{"compound": "amorphous SiO2 with 4.1 OH/nm²", "system": "reaction O-H* + Ru(acac)2(CO)2 → O-Ru(acac)(CO)2* + Hacac (Ru(acac)2(CO)2 = bis(acetylacetonato)dicarbonylruthenium) at a full inhibitor layer of bis(dimethylamino)dimethylsilane (bound by SiMe2(NMe2)2 + H* → SiC4H12N* + C2H7N; 2.1 per nm²), 1.45 nm² cell, gas at 10 Pa", "method": "transition-state theory on HSE06-D3(BJ)//r²SCAN+rVV10", "remark": "not checked against measurements; from a constrained structure, not a true saddle; one patch of a glass that a learned potential made; the slab has a lower form; the top may be a constrained point on the way into the layer; with estimated vibrations", "log10 of the net rate per site in s⁻¹, ignoring competing reactions (150 °C)": -20.5, "log10 of the net rate per site in s⁻¹, ignoring competing reactions (250 °C)": -17.3, "log10 of the net rate per site in s⁻¹, ignoring competing reactions (350 °C)": -15.2}
{"compound": "hydroxylated (0001) surface of hexagonal La2O3 with 10.0 OH groups per nm²", "system": "RuO4 adsorbed, 1.20 nm² cell, gas at 10 Pa", "method": "transition-state theory on optB88-vdW//r²SCAN+rVV10", "remark": "not checked against measurements; an electron probably moves on adsorption; its electronic state is in doubt; the slab has a lower form; the surface has many forms, and lower ones may exist", "log10 of the equilibrium fractional coverage by the intact molecule, ignoring reactions (250 °C)": -3.6}
{"compound": "fluorine-functionalized amorphous Al2O3 at a coverage of 7.2 F/nm²", "system": "reaction F* + HfCl4 → Cl* + HfFCl3 at a full inhibitor layer of (dimethylamino)trimethylsilane (bound by SiMe3(NMe2) → SiMe3(NMe2)*; 0.9 per nm²), 1.11 nm² cell, gas at 10 Pa", "method": "transition-state theory on ωB97M-V//r²SCAN+rVV10", "remark": "not checked against measurements; from a constrained structure, not a true saddle; one patch of a glass that a learned potential made; the slab has a lower form; with estimated vibrations", "Arrhenius activation energy of the reaction from the adsorbed state (250 °C) [eV]": 0.66, "log10 of the rate constant of the reaction from the adsorbed state in s⁻¹ (250 °C)": 6.8, "log10 of the reverse rate constant in s⁻¹ (250 °C)": 6.5, "log10 of the reaction probability per collision (250 °C)": 0.0}
{"compound": "amorphous HfO2 with 6.7 OH per nm²", "system": "reaction [C4H7O2]* + Hf(NMe2)4 → NMe2* + [C4H7O2]Hf(NMe2)3* (Hf(NMe2)4 = tetrakis(dimethylamido)hafnium) at a full inhibitor layer of butanoic acid (bound by nPrCOOH + OH* → C4H7O2* + H2O; 5.0 per nm²), 1.19 nm² cell, gas at 10 Pa", "method": "transition-state theory on HSE06-D3(BJ)//r²SCAN+rVV10", "remark": "not checked against measurements; from a constrained structure, not a true saddle; one patch of a glass that a learned potential made; with estimated vibrations", "Arrhenius activation energy of the reaction from the adsorbed state (250 °C) [eV]": 3.66, "log10 of the rate constant of the reaction from the adsorbed state in s⁻¹ (250 °C)": -27.7, "log10 of the reaction probability per collision (250 °C)": -41.0}
{"compound": "Si0.5Ge0.5(100)-(2×1), with one Cl on each dimer atom", "system": "reaction Cl* + PH2(tBu) → H* + PH(tBu)Cl (PH2(tBu) = (tert-butyl)phosphine), 1.22 nm² cell", "method": "r²SCAN+rVV10", "remark": "one random arrangement of the alloy", "P-Cl distance at the transition state (a bond that the reaction forms) [Å]": 2.85, "H-Ge distance at the transition state (a bond that the reaction forms) [Å]": 1.67, "P-H distance at the transition state (a bond that the reaction breaks) [Å]": 1.77, "lower bound on the transition state's imaginary frequency [cm-1]": 374}
{"compound": "bare W(110)", "system": "reaction HfCl4 → HfCl3* + Cl* at a full inhibitor layer of (tert-butyl)(dimethylamino)dimethylsilane (bound by SiMe2(tBu)(NMe2) → SiC8H20N* + ½ H2; 2.0 per nm²), less one molecule per cell,, 1.48 nm² cell, gas at 10 Pa", "method": "transition-state theory on optB88-vdW//r²SCAN+rVV10", "remark": "not checked against measurements; the product can fall back, so it assumes a further step that takes 1 s; with estimated vibrations", "log10 of the net rate per site in s⁻¹, ignoring competing reactions (150 °C)": -5.8, "log10 of the net rate per site in s⁻¹, ignoring competing reactions (250 °C)": -4.6, "log10 of the net rate per site in s⁻¹, ignoring competing reactions (350 °C)": -3.8}
{"compound": "pristine (100) surface of TiN", "system": "reaction [C2H3O2]* + RuCpEt(CO)2 → [C2H3O2]Ru(C5H5)Et(CO)* + CO (RuCpEt(CO)2 = dicarbonyl(cyclopentadienyl)(ethyl)ruthenium) at a full inhibitor layer of acetic acid (bound by AcOH → C2H3O2* + ½ H2; 5.6 per nm²), 1.78 nm² cell, gas at 10 Pa", "method": "transition-state theory on r²SCAN+rVV10", "remark": "not checked against measurements; from a constrained structure, not a true saddle; with estimated vibrations", "log10 of the prefactor of the reaction from the adsorbed state in s⁻¹ (250 °C)": 12.0, "log10 of the rate constant of the reaction from the adsorbed state in s⁻¹ (250 °C)": -36.9}
{"compound": "bare Mo(110) surface", "system": "(cyclopentadienyl)indium adsorbed on a full inhibitor layer of butanethiol (bound by BuSH → C4H9S* + ½ H2; 5.9 per nm²), less one molecule per cell,, 1.54 nm² cell, gas at 10 Pa", "method": "transition-state theory on r²SCAN+rVV10", "remark": "not checked against measurements; with estimated vibrations", "log10 of the equilibrium fractional coverage by the intact molecule, ignoring reactions (250 °C)": -9.9}
{"compound": "OH-covered Cu2O(100) (5.6 bridging OH per nm²), a model for native Cu oxide", "system": "reaction C2H5O* + H2O → EtOH + OH* at a full inhibitor layer of ethanol (bound by EtOH + OH* → C2H5O* + H2O; 5.6 per nm²), 1.43 nm² cell", "method": "rev-vdW-DF2//r²SCAN+rVV10", "remark": "r2SCAN+rVV10 missed its lab check on layers' densities and losses", "activation barrier (from the adsorbed state) [eV]": 0.82, "transition-state energy (relative to the separated reactants) [eV]": 0.73, "reaction energy (from the separated reactants to the separated products) [eV]": 0.16}
{"compound": "CoSi2(111) (bare, Si-Co-Si termination)", "system": "reaction MoO2Cl2 → MoO2Cl* + Cl* at a full inhibitor layer of (dimethylamino)trimethylsilane (bound by SiMe3(NMe2) → SiC5H14N* + H*; 2.7 per nm²), 1.10 nm² cell, gas at 10 Pa", "method": "transition-state theory on rev-vdW-DF2//r²SCAN+rVV10", "remark": "not checked against measurements; from a constrained structure, not a true saddle; the inhibitors move aside, over an unknown barrier; the product can fall back, so it assumes a further step that takes 1 s; the top may be a constrained point on the way into the layer; with estimated vibrations", "log10 of the net rate per site in s⁻¹, ignoring competing reactions (250 °C)": -4.6, "log10 of the net rate per site in s⁻¹, ignoring competing reactions (400 °C)": -6.2, "log10 of the net rate per site in s⁻¹, ignoring competing reactions (550 °C)": -7.7}
{"compound": "bare Cu(111) surface", "system": "reaction Ru(EtCp)2 → Ru(EtCp)* + EtCp* (Ru(EtCp)2 = bis(ethylcyclopentadienyl)ruthenium) at a full inhibitor layer of butylsilane (bound by SiH3(nBu) → SiC4H11* + ½ H2; 6.1 per nm²), less one molecule per cell,, 1.48 nm² cell, gas at 10 Pa", "method": "transition-state theory on rev-vdW-DF2//r²SCAN+rVV10", "remark": "not checked against measurements; a surface atom is drawn up, over an unknown barrier; from a constrained structure, not a true saddle; its electronic state is in doubt; the final products' energy is unknown; with estimated vibrations", "log10 of the net rate per site in s⁻¹, ignoring competing reactions (150 °C)": -52.4, "log10 of the net rate per site in s⁻¹, ignoring competing reactions (250 °C)": -42.5, "log10 of the net rate per site in s⁻¹, ignoring competing reactions (350 °C)": -35.7}
{"compound": "bare tetragonal W2N(001), of the β-Mo2N type versus amorphous SiO2 with 4.1 OH per nm²", "system": "initial uptake of HfCl4 with no inhibitor, precursor at 10 Pa", "method": "transition-state theory on optB88-vdW//r²SCAN+rVV10 (no better than guessing on published processes)", "remark": "r2SCAN+rVV10 missed its lab check on sticking probabilities; first steps on ideal surfaces, not a film's selectivity; one patch of a glass that a learned potential made; the slab has a lower form; this approach missed its lab check on selectivity; uptake on W2N(001) may be too high", "log10 of the uptake rate on W2N(001) over that on SiO2 (150 °C)": 0.0, "log10 of the uptake rate on W2N(001) over that on SiO2 (250 °C)": 0.0, "log10 of the uptake rate on W2N(001) over that on SiO2 (350 °C)": 0.1}
{"compound": "bare c-TaN(100) (distorted)", "system": "reaction HfCpCl3 → C5H4Cl3Hf* + H* (by C-H scission, on the surface's metal atoms; HfCpCl3 = trichloro(cyclopentadienyl)hafnium), 1.54 nm² cell", "method": "optB88-vdW//r²SCAN+rVV10", "remark": "r2SCAN+rVV10 missed its lab check on barriers; a structure isn't fully relaxed; its electronic state is in doubt; the ideal slab's distortion is peculiar to this cell", "transition-state energy (relative to the separated reactants) [eV]": -2.12}
{"compound": "bare Ge(100) in the p(2×2) buckled-dimer reconstruction", "system": "reaction Si3H8 → Si2H5* + SiH3*, 1.28 nm² cell", "method": "rev-vdW-DF2//r²SCAN+rVV10", "remark": "not checked against measurements", "reaction energy (from the separated reactants to the adsorbed products) [eV]": -1.79}
{"compound": "bare Rh(111) surface", "system": "reaction [C5H14NSi]* + Ru(EtCp)2 → EtCp* + [C5H14NSi]Ru(EtCp)* (Ru(EtCp)2 = bis(ethylcyclopentadienyl)ruthenium) at a full inhibitor layer of (dimethylamino)trimethylsilane (bound by SiMe3(NMe2) → SiC5H14N* + ½ H2; 2.0 per nm²), 0.99 nm² cell, gas at 10 Pa", "method": "transition-state theory on r²SCAN+rVV10", "remark": "not checked against measurements; crowded by its periodic images; from a constrained structure, not a true saddle; r2SCAN+rVV10's magnetism here may be an artefact; the final products' energy is unknown; with estimated vibrations", "log10 of the net rate per site in s⁻¹, ignoring competing reactions (150 °C)": -61.1, "log10 of the net rate per site in s⁻¹, ignoring competing reactions (250 °C)": -49.7, "log10 of the net rate per site in s⁻¹, ignoring competing reactions (350 °C)": -41.9}
{"compound": "β-Si3N4(0001) with 6.0 Cl and 6.0 NH per nm²", "system": "reaction Cl* + Hf(NEtMe)4 → NEtMe* + HfCl(NEtMe)3 (Hf(NEtMe)4 = tetrakis(ethylmethylamido)hafnium), 1.50 nm² cell", "method": "ωB97M-V//r²SCAN+rVV10", "remark": "not checked against measurements", "reaction energy (from the separated reactants to the adsorbed products) [eV]": -1.69, "reaction energy (from the separated reactants to the separated products) [eV]": -0.96, "desorption energy of the gaseous product [eV]": 0.74}
{"compound": "bare C54-TiSi2(001)", "system": "reaction Ru(EtCp)(dmpd) → Ru(EtCp)* + dmpd* (Ru(EtCp)(dmpd) = (2,4-dimethylpentadienyl)(ethylcyclopentadienyl)ruthenium), 1.57 nm² cell, gas at 10 Pa", "method": "transition-state theory on r²SCAN+rVV10", "remark": "this method missed its lab check on sticking probabilities; a higher saddle may lie on the way; the adsorbed molecule has a nearly broken bond; the saddle may be that of another motion; the slab has a lower form", "Arrhenius activation energy of the reaction from the adsorbed state (250 °C) [eV]": 0.75, "log10 of the prefactor of the reaction from the adsorbed state in s⁻¹ (250 °C)": 14.6, "log10 of the rate constant of the reaction from the adsorbed state in s⁻¹ (250 °C)": 7.4}
{"compound": "4H-SiC(0001), with one H on each top Si atom", "system": "reaction Mo(PhEt)2 → Mo(PhEt)* + PhEt (Mo(PhEt)2 = bis(ethylbenzene)molybdenum), 0.98 nm² cell, gas at 10 Pa", "method": "transition-state theory on optB88-vdW//r²SCAN+rVV10", "remark": "r2SCAN+rVV10 missed its lab check on sticking probabilities; a lower path may exist; a structure isn't fully relaxed; crowded by its periodic images; on the hexagonally stacked one of this polytype's two terraces", "log10 of the net rate per site in s⁻¹, ignoring competing reactions (150 °C)": -15.1, "log10 of the net rate per site in s⁻¹, ignoring competing reactions (250 °C)": -12.4, "log10 of the net rate per site in s⁻¹, ignoring competing reactions (350 °C)": -10.5, "log10 of the net rate per site in s⁻¹, ignoring competing reactions (450 °C)": -9.1}
{"compound": "OH-terminated disordered RuO2 layer on Ru(0001) at 3.8 OH/nm², modelling native ruthenium oxide", "system": "reaction MoCl5 → MoCl4* + Cl* at a full inhibitor layer of acetylacetone (enol) (bound by Hacac + OH* → C5H7O2* + H2O; 2.5 per nm²), less one molecule per cell,, 1.57 nm² cell", "method": "rev-vdW-DF2//r²SCAN+rVV10", "remark": "not checked against measurements; a structure isn't fully relaxed; its electronic state is in doubt; one patch of a glass that a learned potential made", "reaction energy (from the separated reactants to the adsorbed products) [eV]": -2.21}
{"compound": "Si(100)-(2×1), with one H on each dimer atom", "system": "reaction Si-H* + NiCp2 → Si-Ni(C5H5)* + CpH (NiCp2 = bis(cyclopentadienyl)nickel), 1.18 nm² cell", "method": "optB88-vdW//r²SCAN+rVV10", "remark": "not checked against measurements", "reaction energy (from the separated reactants to the adsorbed products) [eV]": -0.48, "reaction energy (from the separated reactants to the separated products) [eV]": -0.42}
{"compound": "amorphous WO3 with 4.1 × 10¹⁴ OH/cm² (model of W native oxide)", "system": "reaction C5H13O3Si* + H2O → C5H14O3Si + OH* at a full inhibitor layer of trimethoxy(propyl)silane (bound by Si(nPr)(OMe)3 + H* → SiC5H13O2* + CH4O; 2.0 per nm²), 1.46 nm² cell", "method": "optB88-vdW//r²SCAN+rVV10", "remark": "r2SCAN+rVV10 missed its lab check on layers' densities and losses; one patch of a glass that a learned potential made", "reaction energy (from the separated reactants to the adsorbed products) [eV]": -0.14, "reaction energy (from the separated reactants to the separated products) [eV]": 1.22, "desorption energy of the gaseous product [eV]": 1.36}
{"compound": "bare NiSi(010) surface, indexed in Pnma with b as the shortest axis", "system": "reaction RuCp2 → Ru(C5H5)* + C5H5* (RuCp2 = bis(cyclopentadienyl)ruthenium), 1.13 nm² cell", "method": "r²SCAN+rVV10", "remark": "this method missed its lab check on barriers; a higher saddle may lie on the way; a structure isn't fully relaxed; crowded by its periodic images; the path was followed in a higher electronic state; the slab has a lower form", "transition-state energy (relative to the separated reactants) [eV]": -0.81}
{"compound": "bare Ru(10-10) surface", "system": "reaction RuO4 → RuO3* + O*, 0.92 nm² cell", "method": "optB88-vdW//r²SCAN+rVV10", "remark": "not checked against measurements; its electronic state is in doubt; other bonds change too; r2SCAN+rVV10's magnetism here may be an artefact", "reaction energy (from the separated reactants to the adsorbed products) [eV]": -6.85}
{"compound": "amorphous MoO3 with 4.1 OH per nm² (a model of molybdenum's native oxide), carrying the product of Ru(PhEt)(Et-chd) → Ru(PhEt)* + Et-chd", "system": "reaction Ru(PhEt)* + H2 → RuH(PhEt·H)*, 1.46 nm² cell, gas at 10 Pa", "method": "transition-state theory on HSE06-D3(BJ)//r²SCAN+rVV10", "remark": "not checked against measurements; a lower path may exist; a structure isn't fully relaxed; an approximate top, which may be no true saddle; includes a rearrangement of the surface; its electronic state is in doubt; one patch of a glass that a learned potential made; the precursor's own reaction is doubtful; with estimated vibrations", "log10 of the rate constant of the reaction from the adsorbed state in s⁻¹ (250 °C)": 1.2}